Na2ZrTe3 (C2/m)
functional: GGA-PBE
enthalpy of formation: -0.93 eV atom⁻¹

RbSb(BO3)2 (R-3m)
functional: r²SCAN
bulk modulus B_0: 68 GPa